Calculated properties

Calculations on Nb₂Co₃Zn₂ (R3̄m, #166) (ferromagnetically ordered) with GGA-PBEsol yield a K_0 of 168 GPa.

With EAM (force field), we obtain for Ni₆PtPd (Fm3̄m, #225) a K_0 of 195 GPa.

Calculations on Hf₂VWC₄ (C2/m, #12) with SevenNet-0 (machine-learned potential) yield a K_0 of 284 GPa.

With PET-MAD-S 1.6 (machine-learned potential), we obtain for Mg₂ZnHgTe₄ (Amm2, #38) a K_0 of 39 GPa.

Calculations on CdHgZn₂Te₄ (Pm, #6) with r²SCAN yield a K_0 of 44 GPa.

Calculations on TaNb₂Cr₄Mo (Pmmm, #47) with HSE yield a K_0 of 228 GPa.

Calculations on IAtCl2 (P-1) with HSE06+D3(BJ) yield a K_0 of 12 GPa.

With SevenNet-l3i5 (machine-learned potential), we obtain for BaSr2MgTe4 (Imma) a K_0 of 33 GPa.